| Crystal | Space group | Functional | Result |
|---|---|---|---|
| tetragonal samarium gold silicide (SmAu₂Si₂) | I4/mmm, No. 139 | r²SCAN | absorption of a small sphere in water (400 to 700 nm) 13 μm²/μm³; absorption of a small sphere in water (700 to 1350 nm) 6.1 μm²/μm³ |
| orthorhombic Ho₂Rh₃Sn₅ intermetallic | Cmc2₁, No. 36 | r²SCAN | electrons per atom (filled shells, Ho 5d) 2.2; band centre from the Fermi level (filled shells, Ho 5d) -2.56 eV; electrons per atom (filled shells, Rh 4d) 8.5; band centre from the Fermi level (filled shells, Rh 4d) -2.51 eV; electrons per atom (filled shells, Sn 5s) 1.3; band centre from the Fermi level (filled shells, Sn 5s) -7.74 eV |
| Ce(HSO4)3 | P63 | r2SCAN+U | site moments (Ce) 0.96 μB |
| cubic vanadium aluminum hydride (V₃AlH₃) | Pm-3n, No. 223 | r²SCAN | permittivity at 633 nm (ε1) 5.2; permittivity at 633 nm (ε2) 35 |